Computed values

Within HSE06 on r²SCAN geometries, an O atom (neighbours Ga at 1.88 Å (which has 4 O), Ga at 1.91 Å (5 O), Ga at 2.01 Å (5 O); 2.56 Å from the defect) at an O vacancy (charge +1; the missing O was bonded to 3 Ga; nearest metals Ga at 1.7 Å, Ga at 2.0 Å, Ga at 2.8 Å, Ga at 3.1 Å and Ga at 3.4 Å) in am-Ga2O3 (remark: not checked against measurements; a learned potential made the glass; it may ionize in a larger cell; this form is never the stable one in HSE06) is found to have a ¹⁷O isotropic hyperfine coupling constant of -215 MHz, a ¹⁷O hyperfine principal value (smallest in magnitude) of -203 MHz, an intermediate-magnitude principal value of the ¹⁷O hyperfine tensor of -205 MHz and a ¹⁷O HFC tensor principal value of greatest magnitude of -238 MHz.
Within HSE06 on r²SCAN geometries, an O atom (neighbours Ga at 1.80 Å (which has 4 O), In at 2.16 Å (5 O), In at 2.25 Å (4 O); 3.26 Å from the defect) at an O vacancy (charge +1; the missing O was bonded to 1 In and 2 Zn; nearest metals In at 1.9 Å, Zn at 2.4 Å, Zn at 2.7 Å, Ga at 3.2 Å and Ga at 3.4 Å) in amorphous InGaZnO4 of low density (4.75 g/cm³) (remark: not checked against measurements; a learned potential made the glass; this form is never the stable one in HSE06) is found to have a ¹⁷O isotropic hyperfine coupling constant of -65.6 MHz, a ¹⁷O hyperfine principal value (smallest in magnitude) of -53.8 MHz, an intermediate-magnitude principal value of the ¹⁷O hyperfine tensor of -54.2 MHz and a ¹⁷O HFC tensor principal value of greatest magnitude of -88.9 MHz.
An O atom (neighbours Ga at 1.83 Å (which has 4 O), Ga at 1.86 Å (4 O), Zn at 2.06 Å (4 O); 2.62 Å from the defect) at interstitial H (charge 0; as H on metal; nearest metals Zn at 1.7 Å, Zn at 2.0 Å, Ga at 3.0 Å, Ga at 3.1 Å and Ga at 3.1 Å) in gallium zinc oxide (amorphous, 1 Ga per 1 Zn) was studied in HSE06 on r²SCAN geometries (remark: a learned potential made the glass; this form is never the stable one in HSE06), where its ¹⁷O isotropic hyperfine coupling constant equals -30.3 MHz, its ¹⁷O hyperfine principal value (smallest in magnitude) equals -14.5 MHz, its intermediate-magnitude principal value of the ¹⁷O hyperfine tensor equals -14.5 MHz and its ¹⁷O HFC tensor principal value of greatest magnitude equals -62.0 MHz.
An O atom (neighbours Ga at 1.85 Å (which has 3 O), Zn at 2.00 Å (4 O), In at 2.26 Å (6 O); 2.75 Å from the defect) at an O vacancy (charge +1; the missing O was bonded to 1 In, 1 Ga and 2 Zn; nearest metals Ga at 1.7 Å, Zn at 2.2 Å, In at 2.4 Å, Zn at 2.9 Å and Ga at 3.2 Å) in amorphous In-Ga-Zn oxide (In:Ga:Zn = 1:1:2) was studied in HSE06 on r²SCAN geometries (remark: not checked against measurements; a learned potential made the glass; this form is never the stable one in HSE06), where its ¹⁷O isotropic hyperfine coupling constant equals -40.4 MHz, its ¹⁷O hyperfine principal value (smallest in magnitude) equals -29.1 MHz, its intermediate-magnitude principal value of the ¹⁷O hyperfine tensor equals -29.5 MHz and its ¹⁷O HFC tensor principal value of greatest magnitude equals -62.5 MHz.